When the point defect Fe$_\text{i}$ in wurtzite gallium(III) nitride (charge +1, spin 3/2, about C3v symmetry, nucleus: Ga with 4 N at 1.86 to 2.09 Å and 1 Fe at 2.29 Å, 2.29 Å from the atom with the most spin, mean of 3 alike) is calculated with DD-PBE0 on HSE06 geometries, the e²qQ/h for ⁶⁹Ga is -48.9 MHz and the Voronoi atomic spin population ρ is -0.007 electrons.